[r2SCAN+rVV10] orthorhombic FrCuNpTe3 [Cmcm]: electron mass (along c) = 1.4 m_e
[r2SCAN+U] CrO(PO4) [P-1]: mean Bader charge (Cr) = 2.22 e, mean Bader charge (P) = 3.90 e, mean Bader charge (O) = -1.22 e
[r2SCAN shifted to the HSE06 gap] rhombohedral RbScO2 [R-3m]: refractive index at 589 nm (across c) = 1.95, refractive index at 589 nm (along c) = 1.86
[DFT-r2SCAN] orthorhombic Ti2Rh [Cmcm]: reflectance (450 nm) = 48 %, reflectance (550 nm) = 54 %, reflectance (633 nm) = 62 %, reflectance (650 nm) = 63 %
[DFT-r2SCAN] trigonal Ba3YIn2O6 [P-3m1]: states at the Fermi level = 0.23 per eV per atom
[r2SCAN+U] monoclinic Zn2VWO6 [P2_1/c]: distance to the next valence band of its spin = 0.07 eV
[DFT-HSE06] triclinic (O2)BiF6 [P-1]: sizes of the largest moments within atomic spheres (O) = 0.28 μB
[r2SCAN+rVV10 shifted to the HSE06 gap] HgGa2Te2S2 [C2]: refractive index at 589 nm (at 4° from a) = 3.12, refractive index at 589 nm (along b) = 3.12, refractive index at 589 nm (nearly perpendicular to the ab plane) = 3.46
[DFT-r2SCAN] orthorhombic Ca2AlSi3 [Imm2] (remark: metallic, and in good metals electrons carry most of the heat): electronic thermal conductivity by Wiedemann Franz at 300 K = 21 W/(m K), bulk over shear modulus = 1.60, longitudinal sound speed = 6.60 km/s, transverse sound speed = 3.85 km/s, mean sound speed = 4.27 km/s, Debye temperature = 461 K, minimum lattice thermal conductivity = 1.0 W/(m K)
[DFT-r2SCAN] cubic WFeCo2 [Fm-3m]: magnetisation = 1.49 T, spin polarisation at Fermi level = -52 %
[r2SCAN+rVV10] monoclinic Bi2SbSe4 [C2/m]: electrons per atom (filled shells, Bi 6s) = 2.0, band centre from the Fermi level (filled shells, Bi 6s) = -11.41 eV, electrons per atom (filled shells, Bi 6p) = 2.4, electrons per atom (filled shells, Sb 5s) = 1.9, band centre from the Fermi level (filled shells, Sb 5s) = -9.07 eV, electrons per atom (filled shells, Sb 5p) = 2.6
[r2SCAN+U+rVV10] trigonal titanium(III) chloride (TiCl3) [P3_1]: shear modulus = 10.5 GPa, Young's modulus = 26.4 GPa, Poisson ratio = 0.26, density = 2.64 g/cm³, hydrostatic bulk modulus = 16.9 GPa, universal anisotropy index = 1.9; vs experiment: TiCl3 (phase not stated): density 2.71 g/cm³
[DFT-r2SCAN] orthorhombic BiSc5Se4 [Immm]: shear modulus = 42.9 GPa, Young's modulus = 109 GPa, Poisson ratio = 0.27, density = 5.73 g/cm³, hydrostatic bulk modulus = 80.9 GPa, universal anisotropy index = 1.6
[DFT-HSE06] orthorhombic PbCdMn2F8 [Cmmm]: sizes of the largest moments within atomic spheres (Mn) = 4.25 μB
[DFT-r2SCAN] tetragonal Sc3VRu4 [P4/mmm]: interband ε2 (0.5 eV) = 35, interband ε2 (0.75 eV) = 29, interband ε2 (1 eV) = 23, interband ε2 (1.25 eV) = 29, interband ε2 (1.5 eV) = 33, interband ε2 (2 eV) = 25
[DFT-r2SCAN] Sc6C2O [Pnnm]: nearest neighbours (Sc–O) = 2.26 Å, nearest neighbours (Sc–C) = 2.28 Å
[DFT-r2SCAN] orthorhombic BaEuAu2 [Pmn2_1]: quadrupole coupling size (Eu) = 162 MHz, highest NQR line (Eu) = 46.7 MHz
[DFT-r2SCAN] monoclinic Sr6AuSn2 [P2_1/c], Mössbauer hyperfine parameters of 119Sn: isomer shift against CaSnO3 or SnO2 (Sn) = 2.00 mm/s, quadrupole splitting (Sn) = 0.67 mm/s, field gradient Vzz (Sn) = -7.90 ×10²¹ V/m², field gradient's asymmetry (Sn) = 0.42
[DFT-r2SCAN] rhombohedral Ca3SbO6 [R-3]: states at Fermi level with spin-orbit coupling = 0.69 per eV per atom
[DFT-r2SCAN] monoclinic CsRbAuF6 [Cm]: mean Bader basin volume (Cs) = 31.6 Å³, mean Bader basin volume (Rb) = 25.8 Å³, mean Bader basin volume (Au) = 13.2 Å³, mean Bader basin volume (F) = 15.3 Å³
[DFT-r2SCAN] rhombohedral In6Bi [R-3]: electrons per atom (filled shells, Bi 6p) = 3.0, band centre from the Fermi level (filled shells, Bi 6p) = -2.76 eV
[DFT-HSE06] orthorhombic Nd2TeO6 [P2_12_12_1] (remark: 4f levels left out): calculated least direct gap = 5.11 eV, calculated band gap with spin-orbit coupling = 5.05 eV, calculated least direct gap with spin-orbit coupling = 5.11 eV
[DFT-r2SCAN] orthorhombic Sc4SiCSb [Cmcm]: absorption of a small sphere in water (400 to 700 nm) = 13 μm²/μm³, absorption of a small sphere in water (700 to 1350 nm) = 6.1 μm²/μm³
[DFT-r2SCAN] hexagonal In3Ga3Sn [P6_3/m]: permittivity at 633 nm (ε1) = -49, permittivity at 633 nm (ε2) = 17
[r2SCAN+rVV10] PaHICl [R3m]: reflectance (450 nm) = 14 %, reflectance (550 nm) = 11 %, reflectance (633 nm) = 10 %, reflectance (650 nm) = 10 %
[DFT-HSE06] monoclinic rubidium tetraiodozincate (Rb2ZnI4) [P2_1/m]: calculated band gap = 4.2 eV
[r2SCAN+rVV10] monoclinic Cu2NpCl6 [P2_1/c]: formation energy = -1.5 eV/atom
[DFT-HSE06] orthorhombic neodymium orthoferrite (remark: 4f levels left out): calculated least direct gap = 3.64 eV; vs experiment: optical gap 2.06 eV (orthorhombic)
[DFT-r2SCAN] VMoFe2 [P4/mmm]: permittivity at 633 nm (ε1) = -2.9, permittivity at 633 nm (ε2) = 22
[r2SCAN+rVV10] orthorhombic scandium(III) telluride (Sc2Te3) [Fddd]: distance to the next valence band = 0.00 eV
[DFT-r2SCAN] tetragonal LaPd6Sn [P4/mmm]: permittivity at 633 nm (ε1) = -2.0, permittivity at 633 nm (ε2) = 25
[DFT-r2SCAN] tetragonal TaNb6Ru [I4/mmm]: interband ε2 (3 eV) = 18, interband ε2 (5 eV) = 18